Computed values

Ge_{Al} in corundum (alumina) (charge -3, Ge relaxed off the site, no free-carrier scattering, averaged over directions) was studied in PBEsol (partly with r2SCAN force constants) + T-matrix and Boltzmann transport (remark: the same calculation in r2SCAN missed its lab check on dopants that give free carriers; the defect's scattering is probably a little low; may not be converged in the phonon mesh), where its defect density threshold for 10% suppression of κph at T = 300 K equals 1e+19 cm⁻³ and its defect density threshold for 50% suppression of κph at T = 300 K equals 1.5e+20 cm⁻³.
Within PBEsol ΔSCF on r2SCAN+rVV10 geometries, a Cl atom (bonded to Si and Co of the surface; one of 2 alike) of reacted SOCl2 (split into OS (on Co and Si) and 2 × Cl (on Co and Si)) on bare CoSi2(111), ending in a Si-Co-Si trilayer (coverage 0.91 per nm²) (remark: its lab check passed, but had no case like this; other products may be lower) is found to have a Cl 2p3/2 BE (vs. EF, one-point calibration to experiment) of 198.82 eV.
Within HSE06 on r2SCAN geometries, an O atom (bonded to 3 In and 1 Zn; 3.19 Å from the defect) at interstitial H (charge -1; as a hydroxyl; nearest metals Zn at 2.4 Å, Zn at 2.4 Å, Zn at 2.4 Å, Zn at 2.9 Å and Zn at 3.0 Å) in glassy InGaZnO4 (remark: such values missed their lab check; a learned potential made the glass; metals trap two of the electrons, and in HSE06 such forms are almost never as stable as charge +1; includes a lasting rearrangement of the glass; the sign means little, as η is near 1) is found to have a C_Q (e²qQ/h) of ¹⁷O of 2.95 MHz.
Within HSE06 on r2SCAN+rVV10 geometries, Gd:Hf0.5Zr0.5O2 in the antipolar Pbca phase, 6.25 cation% Gd, with compensating V_O on 1.56% of O sites (stress-free, one quasi-random Hf15Zr15Gd2O63 cell) (remark: not checked against measurements) is found to have an energy difference from the polar Pca2_1 phase, E − E(Pca2_1) of -6.0 meV per formula unit.
An N atom (in C9H24HfN3; bonded to 2 C and Hf; one of 2 alike) of the adsorbed product of the step N-H* + Hf(NEtMe)4 → N-Hf(NEtMe)3* + HNEtMe on α-cristobalite SiO2(101) surface with 4.9 NH2 groups per nm² (coverage 0.61 per nm²) was studied in r2SCAN ΔSCF on r2SCAN+rVV10 geometries (remark: its lab check passed, but had no case like this; one of several forms of this termination; the surface is metastable, as it has a lower form; the product may have lower forms), where its N 1s XPS peak position on a binding-energy scale zeroed at the adsorbate-free surface's vacuum level and calibrated with one measured line equals 401.67 eV.
Within B2GP-PLYP-D3(BJ)//ωB97X-D3(BJ), the gas-phase dissociative electron attachment e⁻ + c-C4H6F2 → C4H6F (SMILES F[C]1CCC1) + F⁻ (parent molecule: 1,1-difluorocyclobutane) (remark: not checked against measurements) is found to have a thermochemical reaction threshold ΔE(0 K) of 1.79 eV.
Within ωB97M-V//r2SCAN+rVV10, the reaction [C4H9S]* + HfCl4 → Cl* + [C4H9S]HfCl3 at a full inhibitor layer of butanethiol (bound by BuSH + OH* → C4H9S* + H2O; 3.1 per nm²) on amorphous Ta2O5 with 4.7×10¹⁴ OH/cm² (1.27 nm² cell) (remark: not checked against measurements; one patch of a glass that a learned potential made; the slab has a lower form) is found to have an energy of the separated products relative to the separated reactants of 0.88 eV.
Within r2SCAN, an O atom (bonded to 3 In; to 4 In without the defect; 3.55 Å from the defect) at interstitial H (charge -1; as a hydroxyl; nearest metals In at 2.6 Å, In at 2.7 Å, In at 2.8 Å, In at 2.9 Å and In at 3.1 Å) in amorphous ternary oxide containing indium and gallium in a mole ratio of 3 to 1 (remark: such values missed their lab check; a learned potential made the glass; it may ionize in a larger cell; metals trap two of the electrons, and in HSE06 such forms are almost never as stable as charge +1) is found to have a C_Q (e²qQ/h) of ¹⁷O of 4.67 MHz and a quadrupole asymmetry parameter η of 0.65.